Within r²SCAN, Zn3Pt12V in No. 123 is found to have a density of states within about 0.4 eV of the Fermi level of 0.726 states/eV per atom. Within HSE06+D3, a sheet of Zr2Sn2S7Se in Pm (2 layers) is found to have a calculated band gap of 1.05 eV. Within mBEEF, InNb5 in No. 123 is found to have a density of states within about 0.4 eV of the Fermi level of 0.816 states/eV per atom. Within TASK, Bi3SbS2Te4 in Pm is found to have a mean electron mass of 0.28 electron masses. RuSrGe3 in No. 194 was studied in r2SCAN+rVV10, where its volume equals 19.2 Å³ per atom. Within r²SCAN, the (001) surface of Pt4Cu5 in I4/mmm (5.7 Å film) is found to have a density of states within about 0.2 eV of the Fermi level of 0.870 states/eV per atom. The (111) surface of PdTl2Cl6 in Fm-3m (11.2 Å film) was studied in PBEsol, where its ionization potential equals 6.87 eV. The (1 0 0) face of Hg2Cd2MgS5 in No. 44 (8.2 Å thick film) was studied in HSE06, where its ionization potential equals 6.36 eV. Within SCAN+rVV10, CoRaO6At in No. 149 (remark: doubtful) is found to have a hole mass (harmonic mean over directions) of 5.619 m_e. Within r²SCAN, a substitutional Zn impurity at the Si site (ZnSi) (next to 1 Ir, 1 Si and 7 Y) in IrY2Si2 in No. 12 (1/12 substitution) is found to have a lattice constant a of 10.66 Å, a lattice constant b of 4.201 Å, a lattice constant c of 10.08 Å, a mean distance from the doped site to its 9 nearest neighbours of 2.926 Å and a change in volume per atom of 0.648 %. Heusler Co2MnSi in No. 225 was studied in PBEsol, where its density of states within about 0.4 eV of the Fermi level equals 0.379 states/eV per atom and its largest spin moment on one atom equals 2.914 μB. When Co2MnSi (Fm-3m) is measured, the ordered moment is 3.6 μB (L21, for Mn). Within HSE06, the (1 0 0) face of AgNa2AsS4 in No. 82 (3.5 Å thick film) is found to have an ionization potential of 6.67 eV.